When gaseous [Mo(NH2)5]2 is calculated with ωB97M-V//PBE0-D3(BJ) (remark: spin-contaminated; a ground state's spin is unsure), the energy of the triplet relative to the singlet is 0.0 kJ/mol.
We ran PBE0-D3(BJ) on gaseous Ru(PF3)4 and found that its energy of the triplet relative to the singlet is 36.2 kJ/mol.